First-principles data

formula & symmetry & functional & energy of formation [eV/atom] \\
\hline
Mg$_{3}$Si$_{2}$Te$_{6}$ & P-31c & r2SCAN+rVV10 & -0.6 \\